Computed values

amorphous InGaZnO4 generated with a cooling rate of 270 K/ps, Zn atom (bonded to 3 O at 1.90 to 1.95 Å), quenched, defect-free, sample ID 4
functional: LAK on r²SCAN geometries
remark: such values missed their lab check; a learned potential made the glass
electric quadrupole interaction constant C_Q(⁶⁷Zn): 51.2 MHz